DFT results

| Compound | System | Functional | Remark | Result |
|---|---|---|---|---|
| amorphous In-Ga-Zn-O (In:Ga:Zn = 2:3:1) | In atom (with a share of the trapped electrons; neighbours O at 2.12, 2.25, 2.26 and 2.37 Å; nearest metal Ga at 2.51 Å; 3.59 Å from the defect) at interstitial H (charge -1; as a hydroxyl; nearest metals Zn at 2.3 Å, Zn at 2.4 Å, In at 2.6 Å, Ga at 2.6 Å and Ga at 2.7 Å) | LAK on r2SCAN geometries | such values missed their lab check, which had only other elements; a learned potential made the glass; metals trap two of the electrons, and in HSE06 such forms are almost never as stable as charge +1; includes a lasting rearrangement of the glass | ¹¹⁵In nuclear quadrupole coupling constant (C_Q) -512 MHz; asymmetry η<sub>Q</sub> of the quadrupole coupling tensor 0.66 |
| amorphous In-Ga-Zn-O (In:Ga:Zn = 10:1:1) | In atom (bonded to 5 O at 2.07 to 2.27 Å), quenched structure 5, no defects | DFT-r2SCAN | such values missed their lab check, which had only other elements; a learned potential made the glass | ¹¹⁵In nuclear quadrupole coupling constant (C_Q) 198 MHz; asymmetry η<sub>Q</sub> of the quadrupole coupling tensor 0.73 |
| amorphous In2O3 | In atom (bonded to 6 O; 2.71 Å from the defect) at interstitial H (charge -1; as a hydroxyl; nearest metals In at 2.6 Å, In at 2.7 Å, In at 2.7 Å, In at 2.7 Å and In at 2.9 Å) | LAK on r2SCAN geometries | such values missed their lab check, which had only other elements; a learned potential made the glass; it may ionize in a larger cell; metals trap two of the electrons, and in HSE06 such forms are almost never as stable as charge +1 | ¹¹⁵In nuclear quadrupole coupling constant (C_Q) 83 MHz |
| amorphous In-Ga-Zn-O (In:Ga:Zn = 1:4:1) | In atom (bonded to 4 O and 1 H; to 5 O without the defect; 1.92 Å from the defect) at interstitial H (charge -1; as H on metal; nearest metals Ga at 1.8 Å, In at 1.9 Å, Ga at 2.8 Å, Ga at 3.0 Å and Zn at 3.2 Å) | DFT-r2SCAN | such values missed their lab check, which had only other elements; a learned potential made the glass; usually not the lowest form at this charge | ¹¹⁵In nuclear quadrupole coupling constant (C_Q) 157 MHz; asymmetry η<sub>Q</sub> of the quadrupole coupling tensor 0.43 |
| amorphous In-Ga oxide (In:Ga = 2:1) | In atom (bonded to 5 O; 3.65 Å from the defect) at interstitial H (charge -1; as a hydroxyl; nearest metals In at 2.8 Å, In at 2.9 Å, Ga at 2.9 Å, In at 3.0 Å and In at 3.1 Å) | LAK on r2SCAN geometries | such values missed their lab check, which had only other elements; a learned potential made the glass; metals trap two of the electrons, and in HSE06 such forms are almost never as stable as charge +1; includes a lasting rearrangement of the glass | ¹¹⁵In nuclear quadrupole coupling constant (C_Q) 254 MHz |
| amorphous In-Zn oxide (In:Zn = 1:2) | In atom (bonded to 5 O; 2.65 Å from the defect) at an O vacancy holding two H (charge +2; as one H on metal and a hydroxyl; the missing O was bonded to 2 In and 2 Zn; nearest metals In at 2.1 Å, Zn at 2.1 Å, Zn at 2.4 Å, In at 2.8 Å and Zn at 3.0 Å) | LAK on r2SCAN geometries | such values missed their lab check, which had only other elements; a learned potential made the glass | ¹¹⁵In nuclear quadrupole coupling constant (C_Q) -283 MHz |
| a-In-Zn-O (cation ratio In:Zn = 5:1) | In atom (bonded to 5 O and 1 H; to 5 O without the defect; 1.98 Å from the defect) at an O vacancy with one H 4.1 Å away (charge +1; as H on metal; the missing O was bonded to 4 In; the metals nearest to the vacant site are In at 2.2 Å, In at 2.3 Å, In at 2.5 Å, In at 2.7 Å and Zn at 2.9 Å) | DFT-r2SCAN | such values missed their lab check, which had only other elements; a learned potential made the glass; the sign means little, as η is near 1 | ¹¹⁵In nuclear quadrupole coupling constant (C_Q) 228 MHz; asymmetry η<sub>Q</sub> of the quadrupole coupling tensor 0.98 |
| amorphous In-Ga-Zn oxide (In:Ga:Zn = 3:2:1) | In atom (bonded to 6 O; 3.73 Å from the defect) at interstitial H (charge -1; as H on metal; nearest metals Ga at 1.6 Å, Ga at 2.9 Å, In at 3.0 Å, Zn at 3.5 Å and Ga at 3.5 Å) | HSE06 on r2SCAN geometries | such values missed their lab check, which had only other elements; a learned potential made the glass; usually not the lowest form at this charge; the sign means little, as η is near 1 | ¹¹⁵In nuclear quadrupole coupling constant (C_Q) 169 MHz |